Simulation summary

reaction of TiF4 with CH3OH to form Ti(CH3O)F3 and HF in the gas phase by ωB97X-D3(BJ) => r_Ti–O (new bond in product 1) 1.73 Å, Mayer bond order between the newly bonded Ti and O atoms in the first product 1.05, first product's Hirshfeld charge on titanium 0.78 e, interatomic distance R(H-F) of the newly created bond in the second product 0.93 Å, MBO(H–F) for the new bond in the second product 0.97
gaseous Ti(OMe)3(OtBu) by PBE0-D3(BJ) => R(Ti-O), central atom-ligand 1.790 Å, IAO charge on the central Ti 1.50 e, QTAIM charge on the central Ti 2.32 e
the transition state in the aqueous cleavage of the Ti-O bond of Ti(OH)3-OTi(OH)3 (a cluster model of TiO2) by water, 3 further explicit waters, in pure water, hydrolysis; at this point: Ti-O breaks by B3LYP-D4/C-PCM => Ti–O distance to the leaving group 2.945 Å, magnitude of the imaginary frequency ν‡ 69 cm^-1
transition state in the aqueous cleavage of the Ti-O bond of Ti(OH)3-OTi(OH)3 (a cluster model of TiO2) by water (helped by NH3), 3 further explicit waters, etchant at 1 mol/L, hydrolysis; at this point: Ti-O breaks by B3LYP-D4/C-PCM => Ti–O distance to the leaving group 2.805 Å, magnitude of the imaginary frequency ν‡ 102 cm^-1
reaction of TiI4 with HCOOH to form Ti(HCOO)I3 and HI in the gas phase by ωB97X-D3(BJ) => r_Ti–O (new bond in product 1) 2.02 Å, Mayer bond order between the newly bonded Ti and O atoms in the first product 1.20, first product's Hirshfeld charge on titanium 0.30 e, interatomic distance R(H-I) of the newly created bond in the second product 1.61 Å, MBO(H–I) for the new bond in the second product 0.99
first transition state in the aqueous cleavage of the Ti-O bond of Ti(OH)3-OSi(OH)3 (a cluster model of a silicate of Ti) by HF2⁻, 3 further explicit waters, etchant at 1 mol/L, a path on which the metal first binds the new group; at this point: Ti-F forms by B3LYP-D4/C-PCM => Ti–O distance to the leaving group 1.826 Å, magnitude of the imaginary frequency ν‡ 99 cm^-1, Ti···F distance for the bond being formed 2.750 Å, angle θ between the incipient bond and the bond to the leaving group (LG) 77 °
gaseous TiOF⁺, singlet, cation of: fluorooxotitanium by ωB97X-D3(BJ) => Ti–O distance 1.543 Å, Ti–F distance 1.722 Å, F–Ti–O angle 109 °
the third intermediate in the aqueous cleavage of the Ti-O bond of TiF3-OTi(OH)3 (a cluster model of TiO2) by HF2⁻, 3 further explicit waters, etchant at 1 mol/L, a path on which the metal first binds the new group; at this point: with the bond whole and a new group other than water on the metal by B3LYP-D4/C-PCM => Ti–O distance to the leaving group 2.113 Å
second TS in the aqueous Ti-O bond-breaking reaction between HF and the Ti(OH)3-OTi(OH)3 cluster model of TiO2, 3 further explicit waters, etchant at 1 mol/L, a path on which the metal first binds the new group; at this point: 3 H transfers by B3LYP-D4/C-PCM => Ti–O distance to the leaving group 1.898 Å, magnitude of the imaginary frequency ν‡ 594 cm^-1
gaseous Ti(OEt)3, name: triethoxotitanium by ωB97X-D3(BJ) => Ti–O interatomic distance (central atom to ligand) 1.801 Å, smallest O–Ti–O bond angle 119 °, ∠(O–Ti–O)_max 121 °
fourth intermediate in the aqueous cleavage of the Ti-O bond of Ti(OH)2F-OTi(OH)3 (a cluster model of TiO2) by H2O2 (keeping its O-O bond), 3 further explicit waters, etchant at 1 mol/L, a path on which the metal first binds the new group; at this point: with the bond whole and a new group other than water on the metal by B3LYP-D4/C-PCM => Ti–O distance to the leaving group 2.006 Å
fourth transition state in the aqueous cleavage of the Ti-O bond of Ti(OH)3-OTi(OH)3 (a cluster model of TiO2) by HF2⁻, 3 further explicit waters, etchant at 1 mol/L, a path on which the metal first binds the new group; at this point: Ti-O breaks by B3LYP-D4/C-PCM => Ti–O distance to the leaving group 3.321 Å, magnitude of the imaginary frequency ν‡ 65 cm^-1